1. BeGeN2 (Pmc21, #26): r2SCAN, averaged at 300 K direction-averaged hole mass 1.18 m_e